Crystal, System, Method, On-site force constant of K (softest direction) [eV/Å²], On-site force constant of K (intermediate direction) [eV/Å²], On-site force constant of K (stiffest direction) [eV/Å²]
4H-SiC, "K substitutional on C (K_{C}), hexagonal C position in the 4H lattice, charge q = +1, 2 unpaired e⁻", r2SCAN meta-GGA, 6.1, 6.2, 6.3